DFT results

With HSE06, we obtain for neutral Va_Ba (site 1 of 3) in Ba₅Sr₄Ca₄ [P-1] (relative to the pure elements, supercell of 26 atoms) (remark: doubtful: it includes the strain energy of another functional's geometry) a defect formation energy of 0.89 eV. With HSE06, we obtain for TiTaSb(001) [I4/mmm] (21.4 Å thin film) (remark: doubtful: it includes the strain energy of another functional's geometry) a surface energy of 0.88 J m-2. Calculations on In6GaB3P4As6 [C2] with MACE-MPA-0 (machine-learned potential) yield a bulk modulus B0 of 68 GPa. With MACE-MPA-0 (machine-learned potential), we obtain for Hf₄ZrC₅(110) [I4/m] (15.5 Å thin film) a surface energy of 2.85 J m-2. With OFR2, we obtain for neutral Va_Np in rock-salt neptunium mononitride (N-rich limit, 32-atom supercell) (remark: doubtful: it includes the strain energy of another functional's geometry) a defect formation energy of 0.84 eV. Calculations on Ag_Hg (next to 1 Cl and 1 P) in Hg₂PCl₂ [C2/m] (1 out of 12) with LDA (remark: doubtful: the moment doesn't fit the electron count, so bands are partly filled on this k-mesh) yield a net spin magnetisation per cell of 0.778 μ_B and a maximum atom-resolved spin moment of 0.200 μ_B. With HSE06, we obtain for Se_As (site 3 of 3) in InGa₅PAs₅ [P2] (1 out of 10) (remark: doubtful) a substitution energy of 0.67 eV. Calculations on neutral Na_Fe in NaAcFeH₆ [P3m1] (relative to the pure elements, supercell of 54 atoms) with PBEsol yield a defect formation energy of 1.83 eV. With PBEsol, we obtain for Be8Hf3Zr [Fmmm] a ΔHf of -0.16 eV per atom. Calculations on Ba₂SrGaO [P4/mmm] with HISS yield a volume per atom of 30.4 Å3/atom. With PBEsol, we obtain for Zr_Ti (site 3 of 4) in Ti₄Nb₃VN₈ [Cm] (1 out of 12) a DOS near EF (about ±0.4 eV) of 0.451 states/eV per atom. With r2SCAN, we obtain for NiB [Cmcm] a DOS near EF (about ±0.4 eV) of 0.292 states/eV per atom. With r²SCANh, we obtain for wurtzite magnesium telluride [P6₃mc] a calculated largest spacing between adjacent energy levels near the Fermi level of 3.611 eV and a calculated ε(lowest unoccupied) − ε(highest occupied) of 3.611 eV. Experimentally, it has a band gap of 3.49 eV (β, wurtzite, direct). With LDA, we obtain for Mg_In in Yb₂Pd₂In [P4/mbm] (1 out of 6) a substitution energy of 0.46 eV. With LDA, we obtain for Al₄P₃As(11-20) [P3m1] (5.8 Å thin film) an E_vac − E_CBM of 4.67 eV. With rVV10, we obtain for CoCl3 [P-31m] a volume per atom of 20.7 Å3/atom.